DFT results

When a surface Al atom (bonded to 4 N; 2.7 Å below the surface's top heavy atom; one of 6 alike) of (10-10) surface of AlN with one NH<sub>2</sub> group bound to each outermost aluminum atom and one hydrogen atom to each outermost nitrogen atom is calculated with HSE06 ΔSCF on r2SCAN+rVV10 geometries (remark: its lab check passed, but had no case like this), the binding energy offset of the aluminum 2p3/2 photoemission peak from the substrate's own peak is 0.15 eV.
We ran r2SCAN+rVV10 on a 5-layer stack of WSe2 in AbA BcB CaC BcB AbA stacking (sites lettered from the bottom, anions in capitals) (remark: not checked against measurements) and found that its avg. ESP at layer 5 atoms minus avg. ESP at layer 4 atoms (bottom-up numbering) is 40.0 mV and its interlayer charge transfer (electrons moving from layer 4 up to layer 5) is -1.34 ×10¹² cm⁻².
When the bcc Ta(110) / bcc W(110) junction (listed from the bottom up, strained by up to 2.1%, close-packed rows parallel) is calculated with r2SCAN + Landauer transport (remark: this method missed its lab check; an idealized interface), the RA product is 1.12 fΩ m², the mean probability of electron backscattering into the lower Ta for incidence from that side is 71.6 %, the mean electron reflectivity seen from the upper W is 38.2 % and the Landauer conductance divided by cross-sectional area is 0.4907 ×10¹⁵ S/m².
When SnO<sub>2</sub> (P42/mnm) doped on the Sn site at an atomic ratio P/(P+Sn) of 4.17% (1.1×10²¹ cm⁻³) (periodic array of neutral dopants, at the undoped r2SCAN lattice, no spin-orbit coupling) is calculated with r2SCAN (remark: not checked against measurements), the height of the Fermi level above the conduction band bottom for rigid-band doping of the pure crystal to the same free-electron density is 1.293 eV and the rigid-band DOS at E<sub>F</sub> of the host at the same n-type carrier concentration is 1.8e+21 per eV per cm³.
We ran PBEsol on HSE06 geometries on tellurium on a lattice site in diamond cubic Si (space group Fd-3m, cubic) (charge +1, spin 1/2, about Td symmetry, nucleus: Si with 4 Si at 2.35 to 2.36 Å, 3.64 Å from the atom with the most spin, mean of 12 alike) (remark: probably depends on the cell's size; sensitive to the k-mesh; the isotropic part lacks core polarization) and found that its ²⁹Si isotropic hyperfine coupling constant is -4.95 MHz and its A<sub>dip</sub>(²⁹Si) (A∥ = A<sub>iso</sub> + 2A_dip) is -0.23 MHz.
When gaseous SiH3Ph (name: phenylsilane) is calculated with ωB97X-D3(BJ), the ZPE is 3.178 eV.
When the reaction Ru(EtCp)2 → Ru(EtCp)* + EtCp* (Ru(EtCp)2 = bis(ethylcyclopentadienyl)ruthenium) at a full inhibitor layer of 3-hexyne (bound by hexyne → C6H9* + ½ H2; 3.4 per nm²), less one molecule per cell, on bare Co(0001) (1.47 nm² cell) is calculated with rev-vdW-DF2//r2SCAN+rVV10 (remark: not checked against measurements; from a constrained structure, not a true saddle), the apparent activation energy relative to the separated reactants is 2.20 eV, the surface reaction barrier starting from the adsorbed state is 2.92 eV and the shift of the transition-state energy by the inhibitor, inhibited less uninhibited surface, each at its best site is 2.59 eV.
We ran r2SCAN+rVV10 on a C atom (bonded to H, 2 C and Al; one of 3 alike) of gaseous triisopropylaluminium (Al(iPr)3) (isolated molecule) and found that its carbon–hydrogen bond length is 1.10 Å, its C-C bond length (min) is 1.53 Å, its largest bonded C–C distance is 1.54 Å and its carbon–aluminum bond length is 1.98 Å.
We ran DD-r2SCAN on interstitial gallium in InGaZnO<sub>4</sub> (space group P2/m, monoclinic) (with its cations ordered, in its lowest form at each charge) (remark: the same atoms are lower as another defect; not checked against measurements) and found that its lowest principal value of the force dipole tensor at defect charge q = +3, Fermi level at the top of the valence band (positive when it dilates the crystal) is 7.6 eV, its P<sub>2</sub> (principal elastic dipole components ordered P<sub>1</sub> ≤ P<sub>2</sub> ≤ P<sub>3</sub>, positive = expansive), q = +3, E<sub>F</sub> = E<sub>VBM</sub> is 15.8 eV and its P<sub>max</sub>(q = +3, E<sub>F</sub> = E<sub>VBM</sub>), largest eigenvalue of the elastic dipole tensor (positive = expansion) is 40.8 eV.
We ran harmonic transition-state theory on rev-vdW-DF2 on MoOCl<sub>4</sub>* → MoOCl<sub>3</sub>* + Cl* on Mo(110) already carrying 7.1 × 10¹⁴ CH<sub>3</sub>/cm² (1.12 nm² cell) (remark: this method missed its lab check on clean surfaces' barriers; the layer rearranges into a higher form than its reference, and a lower one may exist; the barrier may be too high, as the path starts above the reactants' lowest state; may be too fast, as any rise to the separated fragments isn't counted) and found that its log10 of the forward rate constant in s⁻¹ at 200 °C is 4.3, its log10 of the forward rate constant in s⁻¹ at 300 °C is 5.8 and its log10 of the forward rate constant in s⁻¹ at 400 °C is 6.8.
We ran TASK on substitutional tungsten (W_In) with additional hydrogen near the a-HfO<sub>2</sub>/a-In<sub>3</sub>GaZn<sub>2</sub>O<sub>8</sub> heterointerface (6.6 Å into the amorphous In3GaZn2O8 from interface 1) (remark: one site in one model; shallow levels aren't counted) and found that its stable charge state q at E<sub>F</sub> = E<sub>V</sub> (amorphous In<sub>3</sub>GaZn<sub>2</sub>O<sub>8</sub>) is 4 e and its stable charge state with the Fermi level at the conduction band minimum of a-In<sub>3</sub>GaZn<sub>2</sub>O<sub>8</sub> is 3 e.
We ran PBEsol on cation-deficient rocksalt Al<sub>0.67</sub>Sc<sub>0.33</sub>N with 6.25% Hf and 2.08% compensating vacancies on the cation sublattice (stress-free, one quasi-random Al28Sc16Hf3N48 cell) (remark: the same calculation in HSE06 missed its lab check) and found that its calculated band-gap energy (counting any defect levels) is 0.83 eV.